| Compound | Space group | Method | Result |
|---|---|---|---|
| Ba2NAt | R-3m | r2SCAN+rVV10 | me* (DOS) 1.4 m₀; effective density of states for electrons at T = 300 K 4.2e+19 cm⁻³; energy difference between the first and second conduction bands 1.61 eV; hole effective mass mp* 1.9 m₀; valence-band density-of-states effective mass 4.7 m₀; effective DOS Nv (T = 300 K) 2.6e+20 cm⁻³ |
| C₁₂H₈CuI₂N₂O₄ | P2₁/c, monoclinic | r2SCAN+rVV10 | me* (DOS) 12 m₀; effective density of states for electrons at T = 300 K 1.1e+21 cm⁻³; separation between the lowest conduction band and the next one of the same spin 0.28 eV; hole effective mass mp* 26 m₀; valence-band density-of-states effective mass 9.6 m₀; effective DOS Nv (T = 300 K) 7.5e+20 cm⁻³ |
| strontium hafnium sulfide | P2₁/m, monoclinic | r2SCAN | me* (DOS) 0.84 m₀; effective density of states for electrons at T = 300 K 1.9e+19 cm⁻³; energy difference between the first and second conduction bands 0.34 eV; hole effective mass mp* 1.0 m₀; valence-band density-of-states effective mass 1.7 m₀; effective DOS Nv (T = 300 K) 5.7e+19 cm⁻³ |
| Cs₃Li₂Br₅ | Imm2, orthorhombic | r2SCAN+rVV10 | me* (DOS) 0.34 m₀; effective density of states for electrons at T = 300 K 4.9e+18 cm⁻³; energy difference between the first and second conduction bands 0.24 eV; hole effective mass mp* 1.6 m₀; valence-band density-of-states effective mass 1.8 m₀; effective DOS Nv (T = 300 K) 6.2e+19 cm⁻³ |
| SrMg₂MnH₈ | P3̄m1, trigonal | r2SCAN | me* (DOS) 3.4 m₀; effective density of states for electrons at T = 300 K 1.6e+20 cm⁻³; separation between the lowest conduction band and the next one of the same spin 2.25 eV; hole effective mass mp* 4.1 m₀; valence-band density-of-states effective mass 9.1 m₀; effective DOS Nv (T = 300 K) 6.8e+20 cm⁻³ |
| Cs₂TlMg₂Br₇ | I4/mmm, tetragonal | r2SCAN+rVV10 | me* (DOS) 0.55 m₀; effective density of states for electrons at T = 300 K 1e+19 cm⁻³; energy difference between the first and second conduction bands 0.29 eV; hole effective mass mp* 4.0 m₀; valence-band density-of-states effective mass 9.9 m₀; effective DOS Nv (T = 300 K) 7.9e+20 cm⁻³ |
| CoTi3V2(PO4)6 | P1 | r2SCAN+U | me* (DOS) 5.5 m₀; effective density of states for electrons at T = 300 K 3.3e+20 cm⁻³; separation between the lowest conduction band and the next one of the same spin 0.10 eV; E_CBM(opposite spin) − E_CBM 0.14 eV; valence-band density-of-states effective mass 21 m₀; effective DOS Nv (T = 300 K) 2.5e+21 cm⁻³ |
| Mn₆O₇F₅ | P1, triclinic | r2SCAN+U | me* (DOS) 12 m₀; effective density of states for electrons at T = 300 K 1e+21 cm⁻³; separation between the lowest conduction band and the next one of the same spin 0.18 eV; hole effective mass mp* 15 m₀; valence-band density-of-states effective mass 9.7 m₀; effective DOS Nv (T = 300 K) 7.6e+20 cm⁻³ |
| Rb₂HgF₄ | I4/mmm, tetragonal | r2SCAN | me* (DOS) 0.64 m₀; effective density of states for electrons at T = 300 K 1.3e+19 cm⁻³; energy difference between the first and second conduction bands 3.67 eV; hole effective mass mp* 0.95 m₀; valence-band density-of-states effective mass 2.4 m₀; effective DOS Nv (T = 300 K) 9.5e+19 cm⁻³ |
| V₅O₄(BO₃)₂ | P2₁2₁2, orthorhombic | r2SCAN+U | me* (DOS) 8.0 m₀; effective density of states for electrons at T = 300 K 5.6e+20 cm⁻³; separation between the lowest conduction band and the next one of the same spin 0.00 eV; valence-band density-of-states effective mass 19 m₀; effective DOS Nv (T = 300 K) 2.2e+21 cm⁻³; VB1–VB2 splitting in the spin channel of the VBM 0.00 eV |
| monoclinic disodium carbonate | - | r2SCAN | me* (DOS) 0.62 m₀; effective density of states for electrons at T = 300 K 1.2e+19 cm⁻³; energy difference between the first and second conduction bands 1.18 eV; hole effective mass mp* 3.5 m₀; valence-band density-of-states effective mass 5.2 m₀; effective DOS Nv (T = 300 K) 3e+20 cm⁻³ |
| Rb₃UI₂Br₆ | C2/m, monoclinic | r2SCAN+U | me* (DOS) 8.9 m₀; effective density of states for electrons at T = 300 K 6.7e+20 cm⁻³; separation between the lowest conduction band and the next one of the same spin 0.03 eV; E_CBM(opposite spin) − E_CBM 0.73 eV; hole effective mass mp* 7.0 m₀; valence-band density-of-states effective mass 5.7 m₀ |